First-principles data

[r2SCAN+U] FeLa2LiO6 (No. 148): √⟨u_c²⟩ of O at 298 K = 0.098 Å, 298 K rms displacement ⟨u_⊥c²⟩^(1/2) of oxygen atoms = 0.092 Å
[r2SCAN meta-GGA] MgSiSr (No. 62): Sr a-axis RMS displacement at 298 K = 0.097 Å, b-axis RMS displacement of Sr at 298 K = 0.099 Å, √⟨u_c²⟩ of Sr at 298 K = 0.103 Å, Mg a-axis RMS displacement at 298 K = 0.105 Å, b-axis RMS displacement of Mg at 298 K = 0.098 Å, √⟨u_c²⟩ of Mg at 298 K = 0.107 Å
[r2SCAN meta-GGA] BaVO2(AsO4) (P21/c): Ba a-axis RMS displacement at 298 K = 0.108 Å, b-axis RMS displacement of Ba at 298 K = 0.093 Å, √⟨u_c²⟩ of Ba at 298 K = 0.101 Å, V a-axis RMS displacement at 298 K = 0.090 Å, b-axis RMS displacement of V at 298 K = 0.077 Å, √⟨u_c²⟩ of V at 298 K = 0.081 Å
[r2SCAN meta-GGA] fluorcaphite (Ca4FO12P3Sr): √⟨u_c²⟩ of Sr at 298 K = 0.067 Å, 298 K rms displacement ⟨u_⊥c²⟩^(1/2) of strontium atoms = 0.083 Å, √⟨u_c²⟩ of Ca at 298 K = 0.082 Å, 298 K rms displacement ⟨u_⊥c²⟩^(1/2) of calcium atoms = 0.091 Å, √⟨u_c²⟩ of P at 298 K = 0.070 Å, 298 K rms displacement ⟨u_⊥c²⟩^(1/2) of phosphorus atoms = 0.070 Å
[r2SCAN+rVV10] TlSbTeSe (R3m): √⟨u_c²⟩ of Tl at 298 K = 0.152 Å, 298 K rms displacement ⟨u_⊥c²⟩^(1/2) of thallium atoms = 0.153 Å, √⟨u_c²⟩ of Sb at 298 K = 0.149 Å, 298 K rms displacement ⟨u_⊥c²⟩^(1/2) of antimony atoms = 0.138 Å, √⟨u_c²⟩ of Te at 298 K = 0.118 Å, 298 K rms displacement ⟨u_⊥c²⟩^(1/2) of tellurium atoms = 0.102 Å
[r2SCAN meta-GGA] Ca3O6W (No. 14): Ca a-axis RMS displacement at 298 K = 0.086 Å, b-axis RMS displacement of Ca at 298 K = 0.079 Å, √⟨u_c²⟩ of Ca at 298 K = 0.093 Å, W a-axis RMS displacement at 298 K = 0.060 Å, b-axis RMS displacement of W at 298 K = 0.058 Å, √⟨u_c²⟩ of W at 298 K = 0.061 Å
[r2SCAN meta-GGA] Ba3Ca2N6Si2 (No. 15): Si a-axis RMS displacement at 298 K = 0.070 Å, b-axis RMS displacement of Si at 298 K = 0.073 Å, √⟨u_c²⟩ of Si at 298 K = 0.071 Å, N a-axis RMS displacement at 298 K = 0.095 Å, b-axis RMS displacement of N at 298 K = 0.094 Å, √⟨u_c²⟩ of N at 298 K = 0.088 Å
[r2SCAN+U] C8H8N2Na2O14U (No. 2): Na a-axis RMS displacement at 298 K = 0.145 Å, b-axis RMS displacement of Na at 298 K = 0.156 Å, √⟨u_c²⟩ of Na at 298 K = 0.149 Å, U a-axis RMS displacement at 298 K = 0.108 Å, b-axis RMS displacement of U at 298 K = 0.099 Å, √⟨u_c²⟩ of U at 298 K = 0.103 Å
[r2SCAN+rVV10] CrMoS4 (No. 187): √⟨u_c²⟩ of Cr at 298 K = 0.095 Å, 298 K rms displacement ⟨u_⊥c²⟩^(1/2) of chromium atoms = 0.071 Å, √⟨u_c²⟩ of Mo at 298 K = 0.086 Å, 298 K rms displacement ⟨u_⊥c²⟩^(1/2) of molybdenum atoms = 0.057 Å, √⟨u_c²⟩ of S at 298 K = 0.092 Å, 298 K rms displacement ⟨u_⊥c²⟩^(1/2) of sulfur atoms = 0.078 Å
[r2SCAN meta-GGA] Ba2SrSc2O6 (I4/mmm): √⟨u_c²⟩ of Ba at 298 K = 0.081 Å, 298 K rms displacement ⟨u_⊥c²⟩^(1/2) of barium atoms = 0.085 Å, √⟨u_c²⟩ of Sr at 298 K = 0.077 Å, 298 K rms displacement ⟨u_⊥c²⟩^(1/2) of strontium atoms = 0.075 Å, √⟨u_c²⟩ of Sc at 298 K = 0.071 Å, 298 K rms displacement ⟨u_⊥c²⟩^(1/2) of scandium atoms = 0.065 Å
[r2SCAN meta-GGA] NbO12P3Ti (No. 161): √⟨u_c²⟩ of O at 298 K = 0.123 Å, 298 K rms displacement ⟨u_⊥c²⟩^(1/2) of oxygen atoms = 0.121 Å
[r2SCAN+U] InCrO3 (R-3): √⟨u_c²⟩ of In at 298 K = 0.064 Å, 298 K rms displacement ⟨u_⊥c²⟩^(1/2) of indium atoms = 0.060 Å, √⟨u_c²⟩ of Cr at 298 K = 0.058 Å, 298 K rms displacement ⟨u_⊥c²⟩^(1/2) of chromium atoms = 0.054 Å, √⟨u_c²⟩ of O at 298 K = 0.073 Å, 298 K rms displacement ⟨u_⊥c²⟩^(1/2) of oxygen atoms = 0.068 Å
[r2SCAN+U] Cs2NaMnF6 (I4/mmm): √⟨u_c²⟩ of Cs at 298 K = 0.113 Å, 298 K rms displacement ⟨u_⊥c²⟩^(1/2) of cesium atoms = 0.113 Å, √⟨u_c²⟩ of Na at 298 K = 0.111 Å, 298 K rms displacement ⟨u_⊥c²⟩^(1/2) of sodium atoms = 0.144 Å, √⟨u_c²⟩ of Mn at 298 K = 0.091 Å, 298 K rms displacement ⟨u_⊥c²⟩^(1/2) of manganese atoms = 0.094 Å
[r2SCAN+rVV10] KBiS2 (R-3m): √⟨u_c²⟩ of K at 298 K = 0.119 Å, 298 K rms displacement ⟨u_⊥c²⟩^(1/2) of potassium atoms = 0.130 Å, √⟨u_c²⟩ of Bi at 298 K = 0.115 Å, 298 K rms displacement ⟨u_⊥c²⟩^(1/2) of bismuth atoms = 0.107 Å, √⟨u_c²⟩ of S at 298 K = 0.103 Å, 298 K rms displacement ⟨u_⊥c²⟩^(1/2) of sulfur atoms = 0.110 Å
[r2SCAN+rVV10] Bi8K2Se13 (No. 12): K a-axis RMS displacement at 298 K = 0.156 Å, b-axis RMS displacement of K at 298 K = 0.160 Å, √⟨u_c²⟩ of K at 298 K = 0.147 Å, Bi a-axis RMS displacement at 298 K = 0.125 Å, b-axis RMS displacement of Bi at 298 K = 0.111 Å, √⟨u_c²⟩ of Bi at 298 K = 0.123 Å
[r2SCAN meta-GGA] Ga2SbP (I-42d): √⟨u_c²⟩ of Ga at 298 K = 0.093 Å, 298 K rms displacement ⟨u_⊥c²⟩^(1/2) of gallium atoms = 0.093 Å, √⟨u_c²⟩ of Sb at 298 K = 0.089 Å, 298 K rms displacement ⟨u_⊥c²⟩^(1/2) of antimony atoms = 0.087 Å, √⟨u_c²⟩ of P at 298 K = 0.084 Å, 298 K rms displacement ⟨u_⊥c²⟩^(1/2) of phosphorus atoms = 0.086 Å